DFT results

MgPd6Pt [P4/mmm] | r2SCAN | free-carrier plasma energy without interband screening: 4.87 eV | minimum Drude plasma frequency over polarization directions: 4.74 eV | plasmonic FOM (−Re ε/Im ε) at 633 nm: 0.73 | total solar absorptance of an opaque surface: 29 % | visible light transmission (VLT) through a 10 nm film: 25 % | width of the photon-energy range with hyperbolic dispersion: 0.00 eV
LaMg2PtIn [I4mm] | r2SCAN | free-carrier plasma energy without interband screening: 4.91 eV | minimum Drude plasma frequency over polarization directions: 3.62 eV | position of the lowest plasmon resonance: 11.52 eV | plasmonic FOM (−Re ε/Im ε) at 633 nm: 0.55 | total solar absorptance of an opaque surface: 36 % | visible light transmission (VLT) through a 10 nm film: 31 %